r2SCAN run on Na2ZnAlF7 [Imma] finished: Bader partial charge averaged over Na sites = 0.92 e, Bader partial charge averaged over Zn sites = 1.53 e, Bader partial charge averaged over Al sites = 2.64 e, Bader partial charge averaged over F sites = -0.86 e
r²SCAN+U run on Mn2 O11 Si4 [P-1, #2] finished: Bader partial charge averaged over Mn sites = 1.88 e, Bader partial charge averaged over Si sites = 3.34 e, Bader partial charge averaged over O sites = -1.56 e
r2SCAN run on CoIrZn [I4mm] finished: Bader partial charge averaged over Co sites = 0.26 e, Bader partial charge averaged over Ir sites = -0.62 e, Bader partial charge averaged over Zn sites = 0.36 e
r2SCAN run on niobium indium boride (Nb3InB2) [P6_3/mmc, #194] finished: Bader partial charge averaged over Nb sites = 1.23 e, Bader partial charge averaged over In sites = -0.54 e, Bader partial charge averaged over B sites = -1.58 e
r2SCAN run on zirconium zinc silicide (ZrZnSi) [Pnma, #62] finished: Bader partial charge averaged over Zr sites = 1.37 e, Bader partial charge averaged over Zn sites = -0.26 e, Bader partial charge averaged over Si sites = -1.11 e
r2SCAN run on Hf2NbRh5 [Pbam] finished: Bader partial charge averaged over Hf sites = 1.74 e, Bader partial charge averaged over Nb sites = 1.40 e, Bader partial charge averaged over Rh sites = -0.98 e
r2SCAN run on RhPd3Pt4 [Immm] finished: Bader partial charge averaged over Rh sites = 0.18 e, Bader partial charge averaged over Pd sites = 0.08 e, Bader partial charge averaged over Pt sites = -0.10 e
r2SCAN run on titanium niobium nitride (Ti5NbN6) [C2/m, #12] finished: Bader partial charge averaged over Ti sites = 1.83 e, Bader partial charge averaged over Nb sites = 1.87 e, Bader partial charge averaged over N sites = -1.83 e
r2SCAN run on Hf27P16 [Immm] finished: Bader partial charge averaged over Hf sites = 1.12 e, Bader partial charge averaged over P sites = -1.90 e
r2SCAN run on W-Fe-Ir compound WFe3Ir4 [C2/m, #12] finished: Bader partial charge averaged over W sites = 1.11 e, Bader partial charge averaged over Fe sites = 0.70 e, Bader partial charge averaged over Ir sites = -0.80 e
r²SCAN+rVV10 run on PdGa2I8 [C2/m] finished: Bader partial charge averaged over Pd sites = 0.19 e, Bader partial charge averaged over Ga sites = 1.03 e, Bader partial charge averaged over I sites = -0.28 e
r²SCAN+rVV10 run on C16H13ClO2S [P-1, #2] finished: Bader partial charge averaged over C sites = 0.03 e, Bader partial charge averaged over H sites = 0.07 e, Bader partial charge averaged over O sites = -1.24 e, Bader partial charge averaged over S sites = 1.38 e, Bader partial charge averaged over Cl sites = -0.26 e